monoclinic lead titanate [C2/c, no. 15] by DFT-r2SCAN -> Pb-site Vzz -29.5 ×10²¹ V/m², η of the EFG at Pb 0.26
monoclinic Ge2VO6 [C2/c, no. 15] by r²SCAN+U -> V NQCC (absolute value) 9.86 MHz, highest-frequency V NQR line 2.06 MHz
monoclinic Y2MgCoO6 [P2_1/c, no. 14] by DFT-HSE06 -> calculated energy gap 2.87 eV
monoclinic YFeGa4 [P2_1/m, no. 11] by DFT-r2SCAN -> Drude plasma energy ħΩ_p 2.24 eV, Fermi-surface rms average of vF 3.35 ×10⁵ m/s, ρ·λ 35.8 ×10⁻¹⁶ Ω m², smallest principal plasma frequency 1.90 eV, largest intraband plasma frequency 2.39 eV, resistivity–mean free path product along the best axis 29.1 ×10⁻¹⁶ Ω m²
monoclinic molybdenum diarsenide [C2/m, no. 12] by DFT-r2SCAN -> worst-axis ρ0λ 46.9 ×10⁻¹⁶ Ω m²
monoclinic YScAg6 [C2/m, no. 12] by DFT-r2SCAN -> DOS at the Fermi level 0.47 per eV per atom
rhombohedral Y5Co2B6 [R-3m, no. 166] by DFT-r2SCAN -> average Bader charge of Y 1.20 e, average Bader charge of Co -0.82 e, average Bader charge of B -0.58 e
orthorhombic La3MgO [Cmmm, no. 65] by r²SCAN+rVV10 -> La–O nearest-neighbor distance 2.51 angstrom, shortest Mg–Mg distance 3.51 angstrom
CaY4Cu5 [P4/mmm] by DFT-r2SCAN -> Y–Cu nearest-neighbor distance 2.92 angstrom, Ca–Cu nearest-neighbor distance 3.14 angstrom
monoclinic Pd3Te4 [C2/m, no. 12] by DFT-r2SCAN -> interband contribution to ε2 at 3 eV 6.4, interband contribution to ε2 at 5 eV 5.0
tetragonal Cr2Mn3Ga [P4/mmm, no. 123] by DFT-r2SCAN -> worst-axis ρ0λ 28.1 ×10⁻¹⁶ Ω m², spin polarization of the current 43 %
monoclinic Li4PbFeO6 [C2, no. 5] by r²SCAN+U -> Fe-site μ_spin magnitude (incl. SOC) 3.34 μ_B
monoclinic Ta6Mo [C2/m, no. 12] by DFT-r2SCAN -> Drude plasma energy ħΩ_p 6.39 eV, Fermi-surface rms average of vF 5.12 ×10⁵ m/s, ρ·λ 6.50 ×10⁻¹⁶ Ω m², smallest principal plasma frequency 5.26 eV, largest intraband plasma frequency 7.60 eV, resistivity–mean free path product along the best axis 4.51 ×10⁻¹⁶ Ω m²
Na2LiNiCl6 [P1] by r²SCAN+U shifted to the HSE06 gap -> calculated energy difference ΔE (absorption onset minus band gap) 0.10 eV, threshold energy for direct absorption of 10 per micrometer 1.40 eV, ideal solar cell efficiency η (thickness L = 0.5 μm, direct absorption) 29.8 %
monoclinic Ho5Ir2 [C2/c, no. 15] by DFT-r2SCAN -> average Bader volume of Ho 21.1 Å3, average Bader volume of Ir 36.2 Å3
K3PaPu3Se8 [R-3m] by r²SCAN+rVV10 -> V/N 31.8 A^3/atom
Pd8SnAs2 [C2/m] by DFT-r2SCAN -> Drude plasma energy ħΩ_p 4.29 eV, Fermi-surface rms average of vF 5.16 ×10⁵ m/s, ρ·λ 14.6 ×10⁻¹⁶ Ω m², smallest principal plasma frequency 3.87 eV, largest intraband plasma frequency 4.59 eV, resistivity–mean free path product along the best axis 13.6 ×10⁻¹⁶ Ω m²
monoclinic Ba5VN5 [C2/m, no. 12] by r²SCAN+rVV10 -> average Bader charge of Ba 1.27 e, average Bader charge of V 1.85 e, average Bader charge of N -1.64 e
monoclinic Ti4W2Al3C3 [C2/c, no. 15] by DFT-r2SCAN -> elastic tensor component C44 144 GPa, elastic tensor component C55 144 GPa, elastic tensor component C66 125 GPa, elastic tensor component C15 -0.8 GPa, elastic tensor component C25 -0.1 GPa, elastic tensor component C35 1.0 GPa
rhombohedral K4CrNp3S8 [R-3m, no. 166] by r²SCAN+rVV10 -> ΔE_hull 50 meV per atom, atomisation energy per atom 4.65 eV atom⁻¹, density 4.82 g cm⁻³, formation energy E_f calculated with spin–orbit coupling (SOC) -1.697 eV atom⁻¹
tetragonal TaAl4 [I4/m, no. 87] by DFT-r2SCAN -> Ta-site Vzz 13.4 ×10²¹ V/m², η of the EFG at Ta 0.00, Ta NQCC (absolute value) 1026 MHz, highest-frequency Ta NQR line 220 MHz, Al-site Vzz 2.53 ×10²¹ V/m², η of the EFG at Al 0.77
KGeH3 [P21/m] by DFT-r2SCAN -> energy separation between the two highest valence bands 0.76 eV
tetragonal Rh5In4Sn [P4/mmm, no. 123] by DFT-r2SCAN -> K0 169 GPa
monoclinic Sr2AgNpO6 [C2/m, no. 12] by DFT-r2SCAN -> conduction-band effective mass along b 1.8 m0, conduction-band effective mass along c 13 m0